Calculated properties

1. La6CoSn2 intermetallic (space group P-62m, #189): PBEsol volume 29.0 A^3/atom
2. Ti3VC2N2 (space group Cm), (010) surface, 4.5 Å film: r2SCAN+D3(BJ)-ATM DOS near EF (about ±0.2 eV) 0.404 states/eV per atom
3. NbCoAl intermetallic (space group I4mm, #107), Ti-on-Nb substitution, 1 in 9: SevenNet-l3i5 (machine-learned potential) energy of substitution -0.65 eV
4. LiTcF6 (space group Fm-3m), neutral H interstitial, 32-atom cell: BLYP DOS near EF (about ±0.4 eV) 0.976 states/eV per atom
5. NiSnSb2 (nickel tin antimonide) (space group P3m1, #156), (11-20)-oriented surface, 6.1 Å film: PBEsol specific surface energy 0.33 J/m²
6. InSn3Bi intermetallic (space group P2_1/m, #11): PBEsol Debye characteristic temperature from elastic data 128.1 K
7. FeMn2S4 (iron manganese sulfide) (space group Cm, #8), neutral S vacancy (site 2 of 3), 28-atom cell: HSE06 DOS near EF (about ±0.4 eV) 0.174 states/eV per atom, spin polarization near the Fermi level -3.82 %, total magnetic moment per cell 2.098 μ_B, maximum atom-resolved spin moment 4.299 μ_B
8. Fe2Se3 (space group R-3c): PBEsol volume 15.6 A^3/atom
9. HfTi4Mo3Si8 (hafnium titanium molybdenum silicide) (space group Pmm2, #25), C-on-Si substitution (site 2 of 4), 1 in 16: HSE06 DOS near EF (about ±0.4 eV) 0.395 states/eV per atom
10. AuCu6In (space group P-6m2), neutral Cu vacancy (site 2 of 2), 24-atom cell, from the pure elements: SCAN+rVV10 (remark: doubtful: it includes the strain energy of another functional's geometry) defect formation enthalpy ΔHf 0.84 eV
11. Fe5CoGe6 (iron cobalt germanide) (space group P2/m, #10), neutral Fe on the Ge site (next to 6 Fe), 24-atom cell: r2SCAN mean outward relaxation of the nearest neighbours around the defect 0.035 angstrom, largest displacement magnitude among host-lattice atoms 0.167 angstrom
12. Cd2HgSe3 (space group R3), Au substituting for Cd (site 1 of 2), 1 in 8: SCAN+rVV10 (remark: doubtful) total magnetic moment per cell 0.482 μ_B, maximum atom-resolved spin moment 0.112 μ_B